Calculated properties

HSE gives YBiSe<sub>3</sub> in Pnma a calculated direct band gap of 1.80 eV.